tetragonal BeGeP2 [I-42d, tetragonal], compare: mixture; RPBE; bandgap computed using the RPBE functional: 0.96 eV
orthorhombic La2Rh2Au [Cmmm, orthorhombic], compare: elements; RPBE; bandgap computed using the RPBE functional: 0.00 eV